Crystal & Space group & Case & experiment & Functional & Calculated lowest direct band-gap energy E_dir [eV] \\
\hline
CdS (cadmium(II) sulfide) & P4_2/mnm, #136 & -1.2% uniaxial strain along [110] & unstrained CdS (P63mc): band gap 2.53 eV (298 K) & HSE06 & 2.005 \\
MoBiN3 & Cmcm, #63 & - & - & HSE06 & 1.808 \\